Computed values

According to HSE, the (001) facet of monoclinic Si (silicon) (P21/m) (H-terminated 15.7 Å slab) has a z_max − z_min of the non-H nuclei in the slab of 14.18 Å and a minimum interatomic distance excluding H atoms of 2.279 Å. At the HSE level, the (100) monoclinic Ge5 Si1 surface (P21/m) (H-terminated 13.8 Å slab) shows a z_max − z_min of the non-H nuclei in the slab of 12.64 Å and a minimum interatomic distance excluding H atoms of 2.392 Å. At the r²SCAN level, the (100) tetragonal ordered Sn0.2Ge0.8 surface (I41/a) (H-terminated 9.2 Å slab) shows a z_max − z_min of the non-H nuclei in the slab of 8.415 Å and a minimum interatomic distance excluding H atoms of 2.425 Å. At the HSE level, the (110) tetragonal ordered Sn0.5Ge0.25Si0.25 surface (I-42d) (H-terminated 8.6 Å slab) shows a z_max − z_min of the non-H nuclei in the slab of 6.419 Å and a minimum interatomic distance excluding H atoms of 2.583 Å. According to HSE, the (101) tetragonal ordered Ge0.8Si0.2 surface (I41/amd) (H-terminated 11.8 Å slab) has a z_max − z_min of the non-H nuclei in the slab of 11.19 Å and a minimum interatomic distance excluding H atoms of 2.393 Å. According to HSE, the (100) tetragonal Ge1 Si4 Sn1 surface (I-4m2) (H-terminated 4.0 Å slab) has a z_max − z_min of the non-H nuclei in the slab of 2.125 Å and a minimum interatomic distance excluding H atoms of 2.333 Å. According to r²SCAN, the (110) orthorhombic ordered Sn0.25Ge0.75 surface (Pmm2) (H-terminated 3.5 Å slab) has a z_max − z_min of the non-H nuclei in the slab of 2.196 Å and a minimum interatomic distance excluding H atoms of 2.421 Å. According to HSE, the (110) tetragonal ordered Ge0.25Si0.75 surface (I-42d) (H-terminated 11.6 Å slab) has a z_max − z_min of the non-H nuclei in the slab of 9.713 Å and a minimum interatomic distance excluding H atoms of 2.340 Å.